DFT results

Calculations on calcium imide (CaNH) in R3m (gap: HSE06, wavelength: 589, thickness: 500) with an independent-particle absorption spectrum (r2SCAN, shifted to HSE06's gap) yield a calculated absorption onset relative to the band gap of 0.88 eV, a variation of the optical absorption onset with polarisation of 0.20 eV, an absorption coefficient at 589 nm of 0.00 per μm, a maximum theoretical power conversion efficiency (PCE) of a solar absorber layer 500 nm thick of 0.0 %, a refractive index at 589 nm of 2.09 and a birefringence Δn at 589 nm of 0.087.

Calculations on Cd2SeCl2 in P3m1 with r2SCAN+D4 yield an average volume per atom of 26.3 A^3/atom.

With r2SCAN+rVV10, we obtain for TaSb in P-6m2 an average volume per atom of 20.8 A^3/atom.

Calculations on PdSbAs in P2_13 with r2SCAN, for the best-conducting or the mean polarisation yield an energy of the first plasmon for the polarisation of highest conductivity or averaged over polarisations of 17.79 eV.